ScCoTe (space group F-43m), (110) surface, 10.7 Å film by DFT-PBE => surface energy 1.14 J/m2
B19 TiAu, (110) face, 4.9-Å-thick slab by SevenNet-l3i5 (machine-learned potential) => surface energy 0.94 J/m2
GST-124 (space group No. 166), (10-11) face, 3.8-Å-thick slab by DFT (LDA) => density of states within about 0.2 eV of the Fermi level 0.491 states/eV per atom
metallic silver (space group No. 12), (100) face, 5.9-Å-thick slab by DFT-PBE => mean distance to the nearest neighbour 2.850 Å, distance between the film's outermost nuclei 4.194 Å, shortest distance between two atoms 2.850 Å